| formula | space group | method | remark | effective mass of electrons [mₑ] |
|---|---|---|---|---|
| GaCoNa2O4 | C2/m | PBEsol | doubtful | 1.70 |